According to r²SCAN+rVV10, MnAlCl$_{6}$ (C2) (remark: the magnetic order is undecided) has a largest site-resolved magnetic moment of 3.61 μ_B, a magnetisation μ$_{0M}$ of 0.26 T and an energy gain of the FM state over the most stable alternative spin configuration of 0.0 meV per magnetic atom.
According to r²SCAN+U, La$_{8}$Cu$_{7}$VO$_{24}$ (Pm$\bar{3}$m) has a largest site-resolved magnetic moment of 0.78 μ_B, a magnetisation μ$_{0M}$ of 0.01 T and an absolute value of the spin polarization at E$_{F}$ of 56 %.
According to r²SCAN+rVV10, TiV2 (I4/mmm) has a largest site-resolved magnetic moment of 1.73 μ_B, a magnetisation μ$_{0M}$ of 0.00 T, an absolute value of the spin polarization at E$_{F}$ of 0.00 % and an energy gain of the FM state over the most stable alternative spin configuration of -89 meV per magnetic atom.
At the DFT (r2SCAN) level, MgCo4P12O36 (P1) (remark: the magnetic order is undecided) shows a largest site-resolved magnetic moment of 2.98 μ_B, a magnetisation μ$_{0M}$ of 0.27 T, an absolute value of the spin polarization at E$_{F}$ of 100 % and an energy gain of the FM state over the most stable alternative spin configuration of 1 meV per magnetic atom.
According to r²SCAN+U, Sr$_{16}$CoSc$_{7}$W$_{8}$O$_{48}$ (P1) has a largest site-resolved magnetic moment of 2.58 μ_B and a magnetisation μ$_{0M}$ of 0.02 T.
At the r²SCANh level, Ca$_{7}$CrSi$_{8}$Te$_{8}$O$_{48}$ (C2) (remark: the magnetic order is undecided) shows a largest site-resolved magnetic moment of 3.36 μ_B and a magnetisation μ$_{0M}$ of 0.06 T.
According to r²SCAN+U, CoB2O4 (C2/c) has a largest site-resolved magnetic moment of 2.62 μ_B, a magnetisation μ$_{0M}$ of 0.00 T and an energy gain of the FM state over the most stable alternative spin configuration of -6 meV per magnetic atom.
At the DFT (r2SCAN) level, tetragonal HoFe₄Al₈ (I4/mmm, No. 139) (remark: 4f moments left out) shows a largest site-resolved magnetic moment of 1.99 μ_B, a magnetisation μ$_{0M}$ of 0.43 T, an absolute value of the spin polarization at E$_{F}$ of 45 % and an energy gain of the FM state over the most stable alternative spin configuration of 4 meV per magnetic atom.
According to DFT (r2SCAN), Zr$_{2}$Zn$_{3}$Ga (R$\bar{3}$m) has a largest site-resolved magnetic moment of 0.58 μ_B, a magnetisation μ$_{0M}$ of 0.00 T, an absolute value of the spin polarization at E$_{F}$ of 0.00 % and an energy gain of the FM state over the most stable alternative spin configuration of -17 meV per magnetic atom.
According to DFT (r2SCAN), CaNi$_{5}$As$_{2}$ (Immm) (remark: the magnetic order is undecided) has a largest site-resolved magnetic moment of 0.24 μ_B, a magnetisation μ$_{0M}$ of 0.09 T, an absolute value of the spin polarization at E$_{F}$ of 11 % and an energy gain of the FM state over the most stable alternative spin configuration of 2 meV per magnetic atom.
At the DFT (r2SCAN) level, Mn$_{5}$GeB$_{2}$ (I4/mcm) shows a largest site-resolved magnetic moment of 2.65 μ_B, a magnetisation μ$_{0M}$ of 1.44 T, an absolute value of the spin polarization at E$_{F}$ of 25 % and an energy gain of the FM state over the most stable alternative spin configuration of 39 meV per magnetic atom.
According to r²SCAN+U, Li5Ni3Mn2O10 (P-1) has a largest site-resolved magnetic moment of 2.61 μ_B, a magnetisation μ$_{0M}$ of 0.00 T and an energy gain of the FM state over the most stable alternative spin configuration of -10 meV per magnetic atom.
According to r²SCAN+U, MgFe2O4 (P4122) has a largest site-resolved magnetic moment of 3.93 μ_B, a magnetisation μ$_{0M}$ of 0.00 T and an energy gain of the FM state over the most stable alternative spin configuration of -220 meV per magnetic atom. As measured, MgFe2O4 (spinel, Fd-3m) has an ordered moment of 3.89 μB (for Fe, Fe3+ on tetrahedral A site, 14 mol% Mg on A sites, neutron diffraction) and a saturation magnetisation of 0.14 T.
According to r²SCAN+U+rVV10, AgCuF3 (P21/c) has a largest site-resolved magnetic moment of 0.79 μ_B, a magnetisation μ$_{0M}$ of 0.00 T and an energy gain of the FM state over the most stable alternative spin configuration of -16 meV per magnetic atom.
According to r²SCAN+rVV10, GaO(CH4N2)(CH4PO3N2)(CH5PO3N2)2(OH)2 (P1) (remark: the magnetic order is undecided) has a largest site-resolved magnetic moment of 0.74 μ_B, a magnetisation μ$_{0M}$ of 0.06 T and an energy gain of the FM state over the most stable alternative spin configuration of 0.0 meV per magnetic atom.
At the DFT (r2SCAN) level, Co16Si15P (Fm-3m) shows a largest site-resolved magnetic moment of 0.99 μ_B, a magnetisation μ$_{0M}$ of 0.51 T, an absolute value of the spin polarization at E$_{F}$ of 33 % and an energy gain of the FM state over the most stable alternative spin configuration of 64 meV per magnetic atom.
At the DFT (r2SCAN) level, Ba4ZnO (R-3m) (remark: the magnetic order is undecided) shows a largest site-resolved magnetic moment of 0.22 μ_B, a magnetisation μ$_{0M}$ of 0.00 T, an absolute value of the spin polarization at E$_{F}$ of 0.00 % and an energy gain of the FM state over the most stable alternative spin configuration of -2 meV per magnetic atom.
According to DFT (r2SCAN), Ni$_{15}$Ti$_{4}$O$_{24}$ (P$\bar{3}$m1) has a largest site-resolved magnetic moment of 1.63 μ_B, a magnetisation μ$_{0M}$ of 0.44 T and an energy gain of the FM state over the most stable alternative spin configuration of -71 meV per magnetic atom.
At the DFT (r2SCAN) level, Th$_{5}$C$_{4}$ (R$\bar{3}$m) (remark: the magnetic order is undecided) shows a largest site-resolved magnetic moment of 0.10 μ_B, a magnetisation μ$_{0M}$ of 0.04 T and an absolute value of the spin polarization at E$_{F}$ of 37 %.
At the r²SCAN+U+rVV10 level, AgVI3 (R-3) (remark: the magnetic order is undecided) shows a largest site-resolved magnetic moment of 2.70 μ_B, a magnetisation μ$_{0M}$ of 0.22 T and an energy gain of the FM state over the most stable alternative spin configuration of 0.0 meV per magnetic atom.
According to hybrid DFT (HSE06), CaLa$_{17}$Sc$_{6}$O$_{36}$ (P1) (remark: the magnetic order is undecided) has a largest site-resolved magnetic moment of 0.78 μ_B and a magnetisation μ$_{0M}$ of 0.01 T.
According to DFT (r2SCAN), Ni$_{2}$RhS$_{4}$ (Imma) has a largest site-resolved magnetic moment of 0.41 μ_B, a magnetisation μ$_{0M}$ of 0.03 T and an absolute value of the spin polarization at E$_{F}$ of 4 %.
According to DFT (r2SCAN), ScCo$_{3}$Zn$_{9}$ (C2/m) (remark: the magnetic order is undecided) has a largest site-resolved magnetic moment of 1.51 μ_B, a magnetisation μ$_{0M}$ of 0.27 T, an absolute value of the spin polarization at E$_{F}$ of 6 % and an energy gain of the FM state over the most stable alternative spin configuration of 4 meV per magnetic atom.
At the DFT (r2SCAN) level, NaCrO(AsO4) (C2/c) shows a largest site-resolved magnetic moment of 1.71 μ_B, a magnetisation μ$_{0M}$ of 0.26 T, an absolute value of the spin polarization at E$_{F}$ of 100 % and an energy gain of the FM state over the most stable alternative spin configuration of 3 meV per magnetic atom.